At the PET-MAD-S 1.6 (machine-learned potential) level, a neutral Ca interstitial in SrCa3Pd4 (P4/mmm) (32-atom cell, from the pure elements) shows a defect formation energy of 2.3 eV.

At the r2SCAN level, the neutral Se vacancy (VSe) (site 3 of 6) in a sheet of In4Se3S (32-atom supercell, elemental reference states) shows a defect formation energy of 2.5 eV.

According to BEEF-vdW, a neutral Cu-on-Ag antisite in AgCuAsO4 (I-4) (28-atom cell, from the pure elements) has a defect formation energy of 0.0 eV.

According to r2SCAN, the neutral Sr vacancy (VSr) in Ga3Au4CaSr2 (P-4m2, no. 115) (30-atom supercell, elemental reference states) has a defect formation energy of 2.7 eV.

According to PBEsol, the neutral B vacancy (VB) (site 2 of 2) in Al3B2As5 (R3m, no. 160) (70-atom supercell, elemental reference states) (remark: doubtful: the cells may differ in a second way, such as a distortion that only some of them made, so their differences needn't come from the stated change) has a defect formation energy of 0.6 eV.

At the rVV10 level, the neutral Mo vacancy (VMo) (site 2 of 3) in Mo3NbSe6Te2 (P3m1, no. 156) (36-atom supercell, elemental reference states) shows a defect formation energy of 3.3 eV.

At the SG4 level, neutral Te on the Se site (TeSe) (site 2 of 2) in Ge6S3Se2Te (Cm, no. 8) (36-atom supercell, elemental reference states) (remark: doubtful: it includes the strain energy of another functional's geometry) shows a defect formation energy of 0.4 eV.

According to HSE06, the neutral Zr vacancy (VZr) (5-fold site) in Pd4Zr2HfAs4 (P1, no. 1) (33-atom supercell, elemental reference states) (remark: doubtful: it includes the strain energy of another functional's geometry) has a defect formation energy of 3.9 eV.

At the vdW-DF-cx level, neutral Ti on the Zr site (TiZr) (next to 1 Ge and 4 Si) in Ti2Zr2GeSi (P4mm, no. 99) (24-atom supercell, elemental reference states) (remark: doubtful: it includes the strain energy of another functional's geometry) shows a defect formation energy of 0.7 eV.

According to r2SCAN, a neutral C vacancy (next to 3 Mo and 3 Nb) in TaNbMo2C3 (R3m) (28-atom cell, from the pure elements) has a defect formation energy of -0.2 eV.

According to HSE06, a neutral interstitial O atom (O_i) in TiZr2NaF11 (C2/m, no. 12) (30-atom supercell, elemental reference states) (remark: doubtful: it includes the strain energy of another functional's geometry) has a defect formation energy of -4.6 eV.

At the revTPSS level, neutral Al on the Pt site (AlPt) in Al6CuPt (P4/mmm, no. 123) (32-atom supercell, elemental reference states) (remark: doubtful: it includes the strain energy of another functional's geometry) shows a defect formation energy of 2.0 eV.

At the HSE06 level, a neutral La interstitial (La_i) in TiLaO3 (P-1, no. 2) (30-atom supercell, elemental reference states) (remark: doubtful: it includes the strain energy of another functional's geometry) shows a defect formation energy of 1.6 eV.

According to r2SCAN, a neutral In-on-Bi antisite in InBiO4 (P2/c) (24-atom cell, from the pure elements) has a defect formation energy of 1.2 eV.

At the HSE06 level, a neutral Al vacancy (site 6 of 6) in GaAl3As4 (P3m1) (64-atom cell, from the pure elements) (remark: doubtful: it includes the strain energy of another functional's geometry) shows a defect formation energy of 4.7 eV.

According to r²SCAN+rVV10, the neutral Pb vacancy (VPb) in Pb2GeBr6 (P-31m, no. 162) (27-atom supercell, elemental reference states) (remark: doubtful) has a defect formation energy of 3.3 eV.

At the HSE06 level, a neutral F vacancy (3-fold site) in BaSr2ZnF8 (P2/m) (36-atom cell, from the pure elements) (remark: doubtful: it includes the strain energy of another functional's geometry) shows a defect formation energy of 5.6 eV.

At the PBEsol level, the neutral Hf vacancy (VHf) in Ti5HfC3 (C2/m, no. 12) (36-atom supercell, elemental reference states) shows a defect formation energy of 5.0 eV.

According to BEEF-vdW, the neutral Ga vacancy (Vac_Ga) (site 2 of 2) in Ga3AuV12 (Pmmm, no. 47) (32-atom supercell, elemental reference states) (remark: doubtful: it includes the strain energy of another functional's geometry) has a defect formation energy of 3.6 eV.

According to HSE06+D3(BJ), the neutral Te vacancy (VTe) (site 3 of 4) in Zr2Hf3S6Te4 (P1, no. 1) (30-atom supercell, elemental reference states) (remark: doubtful: it includes the strain energy of another functional's geometry) has a defect formation energy of 3.5 eV.

At the HSE06 level, the neutral Zn vacancy (VZn) in GaZn2 (I4/mmm, no. 139) (27-atom host supercell, Ga-rich regime) (remark: doubtful: it includes the strain energy of another functional's geometry) shows a defect formation energy of 0.5 eV.

According to PET-OMAD-S (machine-learned potential), a neutral Mg vacancy (11-fold site) in Mg8Au3Bi2 (Cmmm) (26-atom cell, from the pure elements) has a defect formation energy of 1.3 eV.

At the vdW-DF2 level, neutral Cd on the Sn site (CdSn) in Sn2ZnCd3O8 (Imm2, no. 44) (28-atom supercell, elemental reference states) (remark: doubtful: it includes the strain energy of another functional's geometry) shows a defect formation energy of 4.0 eV.

According to PBEsol, neutral Al on the Pt site (AlPt) in Al6CuPt2 (Immm, no. 71) (36-atom supercell, elemental reference states) (remark: doubtful) has a defect formation energy of 2.7 eV.